DFT results

crystal	symmetry	case	functional	remark	result
amorphous InGaZnO_x (In/Ga/Zn molar ratio 2/1/2)	-	O atom (bonded to 2 In and 2 Zn at 2.06 to 2.20 Å), defect-free quenched configuration #5	DFT-r2SCAN	such values missed their lab check; a learned potential made the glass	oxygen-17 quadrupolar coupling C_Q 3.17 MHz; quadrupolar asymmetry 0.84
GaSb	#216	recoiling Ga atom, PKA bonded to 4 Sb, 144-atom supercell, T = 0 K, recoil about 3° off [-1-1-1] and 68° from the direction to a bonded neighbor, impact parameter 2.3 Å with the Sb atom 4.5 Å ahead	r2SCAN molecular dynamics	-	maximum kinetic energy of any atom other than the PKA at a recoil energy of 5.76 eV 1.7 eV; maximum kinetic energy of any atom other than the PKA at a recoil energy of 6.31 eV 0.2 eV; maximum kinetic energy of any atom other than the PKA at a recoil energy of 6.91 eV 0.2 eV